Al2BN2P (space group Imm2) by PET-OMat-S (machine-learned potential) => B_0 171 GPa
CaInP (space group P3m1) by PET-OMAD-S (machine-learned potential) => B_0 39 GPa
rhombohedral InCrO2 (space group R-3m) by hybrid DFT (HSE06) => B_0 159 GPa
cubic ScNbAl4 (space group F-43m) by DFT-PBEsol => B_0 119 GPa
rhombohedral MgSn2 (space group R-3m) by DFT (r2SCAN) => B_0 41 GPa
cubic Ca2CuSi (space group Fm-3m) by PET-OMAD-S (machine-learned potential) => B_0 49 GPa
WMo3S8 (space group P-6m2) by GFN1-xTB (tight binding) (remark: doubtful: it relaxed to a cell whose proportions differ from the given one's by over 8%) => B_0 56 GPa
monoclinic FrK2I2Br (space group Cm) by DFT-PBEsol => B_0 12 GPa
tetragonal TiWAl (space group I4mm) by DFT-PBEsol => B_0 169 GPa
trigonal BaBeSbH (space group P3m1) by DFT-PBEsol => B_0 51 GPa
hexagonal Hf2Ta2Al3 (space group P6/mmm) by PET-OMat-S (machine-learned potential) => B_0 140 GPa
Lu2Ni2Te (space group P-6m2) by DFT-PBEsol => B_0 88 GPa